alpha-PbO2-type SnO2 [Pbcn] was studied in rigid-ion Morse (force field), where its min. optical phonon freq. at Γ (imag. as negative) equals 160.3 cm⁻¹.
Within DFT (PBEsol), ordered HfSi0.5Ge0.5 [Pmma] is found to have an E_form of -0.51 eV/atom.